First-principles data

| crystal | symmetry | system | functional | remark | result | experiment |
|---|---|---|---|---|---|---|
| KAuS2 | Pmmm | - | DFT-PBEsol | - | minimum optical phonon frequency ω$_{min}$ at the Γ point (imaginary modes negative) 75.18 1/cm | - |
| MgPb$_{4}$S$_{5}$ | No. 71 | - | PET-MAD-S 1.6 (machine-learned potential) | - | average volume per atom 25 Å^3/atom | - |
| MnCo$_{2}$In$_{3}$ | No. 123 | - | rVV10 | - | total magnetic moment per atom 0.4 Bohr magnetons per atom | - |
| HfMg5 | Cmmm | - | PET-MAD-S 1.6 (machine-learned potential) | - | average volume per atom 22 Å^3/atom | - |
| Ag$_{3}$Cl$_{2}$At | No. 44 | - | DFT-PBEsol | doubtful: it relaxed to a cell whose proportions differ from the given one's by over 8% | harmonic average of the effective mass of holes over crystal directions 0.368 m_0 | - |
| Mg$_{3}$HgTe$_{4}$ | No. 215 | at p = 4 GPa | hybrid DFT (HSE06) | - | calculated lowest direct band-gap energy E$_{dir}$ 2.144 eV | - |
| fluorite CaF$_{2}$ | - | uniaxially strained by -0.75% along [110] | CAM-B3LYP | - | calculated lowest direct band-gap energy E$_{dir}$ 12.90 eV | unstrained CaF2 (fluorite, Fm-3m): smallest direct gap = 11.7 eV (single crystal, Γ15-Γ1 interband transition, above exciton peak, reflection spectra) |
| Ba$_{3}$Sc$_{4}$O$_{9}$ | No. 148 | (11$\bar{2}$0) biaxial strain, ε = +1.5% | DFT-PBEsol | - | minimum optical phonon frequency ω$_{min}$ at the Γ point (imaginary modes negative) 39.10 1/cm; ε$_{∞}$ (isotropic average) 4.734; long-wavelength index of refraction (isotropic average) 2.176 | - |
| TaNbSi3C5 | P3m1 | - | DFT (r2SCAN) | - | lattice parameter along the a axis 3.186 Å; lattice parameter c 13.57 Å; mass per unit volume 5.824 g cm⁻³; average nearest-neighbor distance 1.940 Å; shortest Ta–neighbor distance in the first coordination shell 2.025 Å; distance from tantalum to the furthest atom in its first coordination sphere 2.148 Å | - |
| CaSnI$_{4}$ | No. 12 | - | DFT (LDA) | - | average volume per atom 38 Å^3/atom | - |
| Pb$_{2}$ZnO$_{2}$I$_{2}$ | No. 12 | - | r2SCAN+rVV10 | - | enthalpy of formation -1.3 eV atom⁻¹ | - |
| GaAl$_{2}$As$_{3}$ | No. 119 | uniaxially strained by +1% along [001] | PBEsol+SOC | - | calculated lowest direct band-gap energy E$_{dir}$ 1.118 eV | - |
| LaAg$_{5}$ | No. 216 | - | PBEsol+D3(BJ) | - | average DOS within approximately ±0.2 eV of the Fermi level 0.562 states/eV per atom | - |
| ScNi$_{2}$P$_{2}$ | No. 164 | - | SCAN+rVV10 | - | average DOS within approximately ±0.2 eV of the Fermi level 0.788 states/eV per atom | - |
| LaSc$_{2}$Cu | No. 99 | - | DFT-PBEsol | - | minimum optical phonon frequency ω$_{min}$ at the Γ point (imaginary modes negative) 77.70 1/cm | - |
| half-Heusler ScPdBi | No. 216 | - | PET-OMAD-S (machine-learned potential) | without LO-TO splitting | highest Γ-point phonon frequency 199 1/cm | - |
| AlSiP | No. 156 | uniaxially strained by -3% along [0001] | DD-PBE0 | - | calculated lowest direct band-gap energy E$_{dir}$ 2.118 eV | - |
| ZrRuFePb | No. 216 | - | hybrid DFT (HSE06) | doubtful | calculated VBM–CBM gap 1.0 eV | - |
| FeGeN$_{2}$ | No. 194 | - | PET-OMat-S (machine-learned potential) | - | enthalpy of formation 0.3 eV atom⁻¹ | - |
| MgNi$_{2}$B$_{2}$ | No. 139 | - | DFT-PBEsol | - | K$_{0}$ 196 GPa | - |
| Nb2AlSb3 | P-4m2 | - | DFT (r2SCAN) | - | lattice parameter along the a axis 3.834 Å; lattice parameter c 8.363 Å; mass per unit volume 7.808 g cm⁻³; average nearest-neighbor distance 2.835 Å | - |
| Cs$_{2}$SiS$_{3}$ | No. 12 | uniaxially strained by -1.5% along [010] | DFT-PBEsol | - | static ε$_{r}$ 8 | - |
| CaInSCl | No. 160 | - | G0W0+BSE | - | binding energy E$_{bind}$ of the lowest momentum-direct exciton 0.543 eV; photon energy of the first optically allowed exciton resonance 3.165 eV; index of refraction at 589 nm (excitons included) 2.476 | - |
| ReRhCoSi | No. 216 | constrained to the MnRhCoSi lattice | DFT (r2SCAN) | - | average DOS within approximately ±0.2 eV of the Fermi level 0.814 states/eV per atom; mean Fermi velocity ⟨v$_{F}$⟩ 2.872 10⁵ m/s; spin polarization near E$_{F}$ -30.92 %; largest atomic spin magnetic moment 1.802 μB | - |